When Mn_Ag in delafossite AgRhO2 (space group No. 166) (with 14.3% manganese) is calculated with GGA-PBE, the net spin magnetisation per cell is 4.017 μ_B and the largest on-site spin moment is 3.898 μ_B.